## ordered Hf0.8Ti0.2C (No. 87)
HSE06, intrinsic part, bands filled at 300 K results
σSH (HSE06): -360 ħ/e S/cm
SHC for spin along the spin-current direction (HSE06): 22 ħ/e S/cm